Simulation summary

rigid-ion Morse (force field) predicts that LiNbO3-type ZnGeO3 in No. 161 (+1% uniaxial strain along [11-20]) has a strain-induced change in total energy of 0.990 meV/atom and a stress along the uniaxial loading direction (positive for tension) of 3.313 GPa. GGA-PBEsol predicts that La2MnO4 in No. 139 (remark: not the ground state) has a V/N of 14.2 Å3/atom. r²SCAN predicts that Cd2Hg2SeS2Te in No. 6 (+2% uniaxial strain along [010]) has a V/N of 28.9 Å3/atom. GGA-PBEsol gives CuAgSO4 in No. 82 a V/N of 13.0 Å3/atom.